amorphous InGaZnO4 (cooled at 270 K/ps), O atom (bonded to 2 In and 2 Zn; 3.83 Å from the defect) at an O vacancy holding one H (charge +1; as H on metal; the missing O was bonded to 1 In, 1 Ga and 2 Zn; nearest metals Zn at 1.6 Å, In at 2.2 Å, Zn at 2.6 Å, Ga at 3.1 Å and In at 3.4 Å) by r²SCAN (remark: such values missed their lab check; a learned potential made the glass; includes a lasting rearrangement of the glass; the sign means little, as η is near 1) → quadrupole coupling C_Q of ¹⁷O -2.89 MHz, field-gradient asymmetry η 0.92
amorphous SiO2 with 4.1×10¹⁴ OH/cm², reaction O-H* + MoO2Cl2 → O-MoO2Cl* + HCl at a full inhibitor layer of butyltrihydroxysilane (bound by Si(nBu)(OH)3 + H* → SiC4H11O2* + H2O; 2.8 per nm²), surface cell area 1.45 nm², p = 10 Pa by transition-state theory on rev-vdW-DF2//r2SCAN+rVV10 (remark: not checked against measurements; an unconfirmed saddle; one patch of a glass that a learned potential made; the separated products may be too high; the slab has a lower form; with estimated vibrations) → log10 of the net rate per site in s⁻¹, ignoring competing reactions (250 °C) -6.1, log10 of the net rate per site in s⁻¹, ignoring competing reactions (400 °C) -5.0, log10 of the net rate per site in s⁻¹, ignoring competing reactions (550 °C) -4.2